Calculated properties

- hexagonal magnesium nitride (P6$_{3}$/mmc, hexagonal): r²SCAN electron effective mass m* 0.21 m₀